We ran GGA-PBEsol on Ba₃Pd₆P₃SbAs₂ (Cm) and found that its average distance from As to its 5 nearest neighbors is 2.577 Å and its average distance from Sb to its 5 nearest neighbors is 2.703 Å.